DFT results

With harmonic transition-state theory on RPBE//rev-vdW-DF2, we obtain for the reaction AlH₃(N(CH₃)₃)* → AlH₂(N(CH₃)₃)* + H* on a ruthenium (0001) surface precovered with 11.8 F nm⁻² (1.02 nm² of surface per periodic cell) (remark: an adsorbed state may be short-lived; it may split as it lands; the saddle has no imaginary mode on a rigid slab; the saddle is mainly another motion than the bond's breaking; may be too fast, as any rise to the separated fragments isn't counted) a log10 k_fwd (s⁻¹) at 200 °C of 12.2, a log10 k_fwd (s⁻¹) at 300 °C of 12.2 and a log10 k_fwd (s⁻¹) at 400 °C of 12.2.

With LAK on r2SCAN geometries, we obtain for a Zn atom (neighbours O at 1.97, 2.07 and 2.08 Å; nearest metal Ga at 2.85 Å; 3.69 Å from the defect) with the most spin in its sphere at an O vacancy holding one H (charge 0; as H on metal; the missing O was bonded to 1 Ga and 3 Zn; nearest metals Ga at 1.7 Å, Zn at 2.0 Å, Zn at 2.8 Å, Zn at 3.1 Å and Ga at 3.5 Å) in non-crystalline Ga-Zn oxide of metal composition Ga:Zn = 1:2 (remark: a learned potential made the glass; the structure isn't a minimum in HSE06; it may ionize in a larger cell; this form is never the stable one in HSE06) a l = 0 component of the spin population in the atom's PAW augmentation sphere of 0.158 electrons, a p-orbital spin population in the atom's PAW sphere of 0.064 electrons and a l = 2 spin population in the atom's PAW augmentation sphere of -0.016 electrons.

With r2SCAN+rVV10, we obtain for zinc blende GaN with Li on 4.17% of the cation sites and Nb on 4.17% of the cation sites (stress-free, one quasi-random Ga44Li2Nb2N48 cell) (remark: not checked against measurements) a cell length a of 4.507 Å.

Calculations on Be at the Si position neighboring Cl at the C position in 4H-silicon carbide (4H polytype, charge -1, on the Si site with 4 C at 1.88 to 1.89 Å and the C site with 4 Si at 1.88 to 1.90 Å, atom: Cl with 3 Si at 2.20 to 2.64 Å and 1 Be at 2.22 Å, part of the defect) with r²SCAN yield a Cl Bader charge q (ground state) of -0.91 e.

With HSE, we obtain for an Au interstitial defect in C-type dysprosium oxide (remark: a lower state may be missing; the carriers may be the host's own; a charge may not be stable; a further charge may be stable; this method missed its lab check) a highest stable charge state of 4 e.

With r²SCAN, we obtain for an O atom (bonded to 2 In, 1 Ga and 1 Zn; 2.93 Å from the defect) at interstitial H (charge +1; as a hydroxyl; nearest metals Ga at 2.5 Å, In at 2.7 Å, In at 3.0 Å, Zn at 3.0 Å and Ga at 3.1 Å) in a-In–Ga–Zn–O with cation ratio In:Ga:Zn = 1:2:1 (remark: not checked against measurements; a learned potential made the glass; without the cell's charged background, about 0.2 eV higher per unit of positive charge; with the core hole its sign may differ) an initial-state oxygen 1s core-electron binding energy minus its mean value in the film without defects of 0.19 eV and a change in the atom's initial-state O 1s binding energy on introducing the defect of 0.16 eV.

Calculations on interstitial C near the interface between nitrided SiO₂ and the polar faces of 4H-SiC (5.6 Å into the amorphous SiO2 from interface 1, the Si face, (0001), of 4H-SiC against nitrided SiO2, bonded to 1 O + 1 Si at charge +2, bonded to 1 O + 2 Si at charge -1) with HSE (remark: one site in one model; this method missed its lab check) yield a Fermi contact coupling of 17O at the atom carrying the most spin, charge state +1 of -31.5 MHz.

With HSE, we obtain for interstitial oxygen near the interface between amorphous Al₂O₃ and bixbyite In₂O₃(001) (0.0 Å into the amorphous Al2O3 from interface 2, bonded to 2 Al + 1 O at charge +2, bonded to 4 In at charge -2) (remark: one site in one model; the defect moves or rebonds away from this site; its depth differs with its charge; this method missed its lab check) a disproportionation energy U_eff for 2 D^q → D^(q+1) + D^(q−1), q = -1 of -1.03 eV.

With r²SCAN, we obtain for Cr at the In position in indium aluminum arsenide (InAl₃As₄) (No. 215) (chemically ordered alloy) a Bader charge on Cr for defect charge state q = +1 of 1.05 e, a Bader charge on Cr for defect charge state q = 0 of 1.04 e, a Bader charge on Cr for defect charge state q = -1 of 0.95 e and a Bader charge on Cr for defect charge state q = -2 of 0.75 e.

Calculations on the reaction in which H₂O₂ in water oxidizes the indium–phosphorus bond of the InP model cluster In(OH)₂(H₂O)-PH₂ (4 more waters included explicitly, 1 mol dm⁻³ etchant, oxidation proceeds stepwise) with r2SCAN-D4/SMD//B3LYP-D4 (remark: this method missed its lab check; the change with temperature is unreliable; B3LYP-D4 and ωB97M-V disagree, so the saddle may be misplaced; the metal has fewer neighbors than in many solids, so may react far more easily than its film; the metal may hold too few waters; ωB97M-V's barriers on metals are below measured ones) yield a log10 of the per-bond transition state theory rate in s⁻¹ at 80 °C in 1 M etchant of 3.0.

With r2SCAN+rVV10, we obtain for one Kr atom in Ta₂O₅ (amorphous) (at one cell's bottleneck, in a ring of 6 Ta and 6 O atoms, centred 1.67 Å from the nearest atom of the undisturbed glass, closest contact Kr to O 2.55 Å) (remark: not checked against measurements; a learned potential made the glass; bonds of the glass change; the energy may include a settling of the glass) a permeation barrier (highest point on the lowest-barrier path through the glass, relative to the free gas) of 3.43 eV, an activation energy for diffusion, from the most stable site to the top of the easiest path through the glass of 2.91 eV and a permeation-barrier zero-point correction ΔE_ZPE of 0.02 eV.

With r2SCAN + T-matrix and Boltzmann transport, we obtain for interstitial C in α-Al2O3 (R-3c) (charge -2, no free-carrier scattering, 1e20 defects/cm³) (remark: this method missed its lab check on dopants that give free carriers; the defect's scattering is probably a little low) a mode-averaged phonon-defect scattering rate at 2 THz with only the interatomic force constants (IFCs) perturbed of 2.5 ns⁻¹, a mode-averaged phonon-defect scattering rate at 3 THz with only the interatomic force constants (IFCs) perturbed of 21 ns⁻¹, a mode-averaged phonon-defect scattering rate at 4 THz with only the interatomic force constants (IFCs) perturbed of 190 ns⁻¹, a mode-averaged phonon-defect scattering rate at 6 THz with only the interatomic force constants (IFCs) perturbed of 210 ns⁻¹, a mode-averaged phonon-defect scattering rate at 8 THz with only the interatomic force constants (IFCs) perturbed of 190 ns⁻¹ and a mode-averaged phonon-defect scattering rate at 12 THz with only the interatomic force constants (IFCs) perturbed of 210 ns⁻¹.

With r2SCAN + Landauer transport, we obtain for Co at the Σ7 (321)[-111] symmetric tilt grain boundary in fcc Cu (substituting for Cu, 4.18 solute atoms per nm²) (remark: this method missed its lab check on pure metals' clean boundaries; the solute hardly binds there; the solute's site lies off the boundary plane; the functionals differ widely on the added resistance; what a magnetic solute adds depends strongly on the functional; may not be converged) a RA_↑ of 0.346 fΩ m² and a spin-down areal resistance of 0.690 fΩ m².

Calculations on the reaction N(surface) + 3 HCl(g) → 3 Cl(surface) + NH3(g) on ZrN(100), initially unterminated, after 2.4 N/nm² were exchanged for 3 Cl each (simulation cell with a 0.84 nm² cross-section parallel to the surface) with RPBE//r2SCAN+rVV10 (remark: not checked against measurements) yield an integral reaction energy at this coverage, averaged from zero coverage of -2.99 eV and an average reaction energy from 1.2 per nm² to this coverage of -2.22 eV.

Calculations on an In atom (bonded to 5 O; 3.71 Å from the defect) at an O vacancy holding one H (charge +1; as H on metal; the missing O was bonded to 3 In and 1 Zn; nearest metals In at 2.1 Å, In at 2.2 Å, In at 2.6 Å, Zn at 3.3 Å and In at 3.4 Å) in non-crystalline In-Zn oxide of metal composition In:Zn = 5:1 with r²SCAN (remark: such values missed their lab check, which had only other elements; a learned potential made the glass; the sign means little, as η is near 1) yield a ¹¹⁵In NMR quadrupolar coupling parameter C_Q of 118 MHz and an EFG tensor asymmetry of 0.91.

Calculations on the gas-phase protolysis InCp + N₂H₄ → In(NH₂NH) + CpH with transition-state theory with Eckart tunneling on ωB97M-V//ωB97X-D3(BJ) (remark: this method missed its lab check on rates) yield a high-pressure-limit log₁₀(reaction efficiency per collision) at 100 °C of -19.6, a high-pressure-limit log₁₀(reaction efficiency per collision) at 200 °C of -16.4, a high-pressure-limit log₁₀(reaction efficiency per collision) at 300 °C of -14.2 and a high-pressure-limit log₁₀(reaction efficiency per collision) at 400 °C of -12.7.

Calculations on an N atom (bonded to 2 C and Al, and to Rh of the surface; one of 3 alike) of intact adsorbed Al(NMe2)3 on adsorbate-free Rh (111) facet (adsorbed at an areal density of 1.01/nm²) with r2SCAN+rVV10 yield a bond distance R(N–C) of 1.47 Å, a bond distance R(N–Al) of 1.90 Å, an adsorbate–surface N–Rh bond length of 2.23 Å and a vertical offset Δz from the highest non-H atom of the pre-adsorption surface of 2.4 Å.

Calculations on the reaction Hf* + 4 F* + 4 Zn(C2H5)2(g) → Hf(C2H5)4(g) + 4 ZnF(C2H5)(g) at the added Hf atom (originally bonded to 6 F) on HfF₄(100) plus one HfF₄ unit (simulation cell with a 1.52 nm² cross-section parallel to the surface) with RPBE//r2SCAN+rVV10 (remark: r2SCAN+rVV10 missed its lab check on which materials etch) yield an overall reaction energy per removed atom of 4.89 eV.

With r2SCAN on HSE06 geometries, we obtain for Mg on B's site next to a vacancy of N in h-BN (P63/mmc) (at the measured lattice, charge -1, spin 1/2, about Cs symmetry, nucleus: B with 3 N at 1.43 Å, 2.42 Å from the atom with the most spin) an e²qQ/h for ¹¹B of 3.64 MHz and a spin-up minus spin-down electron count in the atom's Voronoi cell of 0.044 electrons.

With HSE06 (relaxed in HSE06), we obtain for Cl on O's site in amorphous InGaZnO4 (cooled at 270 K/ps) (at an O site originally bonded to Zn at 1.87 Å, Zn at 1.98 Å, In at 2.08 Å, In at 2.22 Å) (remark: a learned potential made the glass; not checked against measurements; one site in one model; includes a lasting rearrangement of the glass) a Fermi level, counted upwards from the conduction band minimum, at which the ion takes two electrons and parts into a neutral O vacancy and a distant ion (charge +1) of 0.50 eV.

With transition-state theory on RPBE with r2SCAN+rVV10's prefactor, we obtain for the Cr monomer at an A step (square microfacet) on Ir(111) (remark: the same calculation in r2SCAN+rVV10 missed its lab check on barriers; the prefactor is assumed, and may be tenfold off) a single-path rate of adatom descent at the step via atomic exchange at 25 °C of 1.0 s⁻¹, a single-path rate of adatom descent at the step via atomic exchange at 100 °C of 310 s⁻¹, a single-path rate of adatom descent at the step via atomic exchange at 250 °C of 210000 s⁻¹ and a single-path rate of adatom descent at the step via atomic exchange at 400 °C of 8e+06 s⁻¹.

With PBE0-D3(BJ) on r2SCAN+rVV10 geometries, we obtain for the reaction Si-O + H2S → Si-SH + H-O of one molecule with one Si-O bond in CH₂-bridged OSG (SiCOH) with CH₂ at 25% of the bridging sites (modeled as Si₃₂C₁₆O₄₈H₃₂) (one bond chosen for a low TS, 1.63 Å long, coordination 3 O + 1 C at the attacked Si and 2 Si at the leaving O, angle at that O 138°) (remark: not checked against measurements; the glass is a bond-switching model) a pre-reactive complex energy relative to the separated reactants (free molecule and empty glass) of -0.51 eV.

With LAK on r2SCAN geometries, we obtain for β-Ga2O3 (C2/m) with Nb on 1.67% of the Ga sites (6.3×10²⁰ cm⁻³) (periodic array of neutral dopants, site beside 6 O, at the undoped r2SCAN lattice, site symmetry m, no spin-orbit coupling) (remark: not checked against measurements; dopant states pin the Fermi level, so the carrier count is an estimate) a calculated average majority-spin in-gap impurity band energy relative to the VBM of 2.86 eV, a calculated energy of the in-gap impurity band bottom in the majority-spin channel with respect to the valence band edge of 2.86 eV, a calculated highest energy of the dopant-induced gap band in the majority spin channel with respect to the VBM of 2.87 eV, an occupied fraction of the impurity-derived majority-spin gap states of 100 %, an in-gap IB weight on Nb (majority spin, ↑) of 80 % and a projection of the spin-up (majority) in-gap impurity band onto the atoms adjacent to Nb of 9 %.

Calculations on Ag at the Sn position in tetragonal rutile tin dioxide (charge -1, spin 1, about D2h symmetry, nucleus: O with 2 Sn at 2.02 Å and 1 Ag at 2.12 Å, 2.12 Å from the atom with the most spin, mean of 2 alike) with HSE yield a p-orbital spin population in the atom's PAW sphere of 0.128 electrons.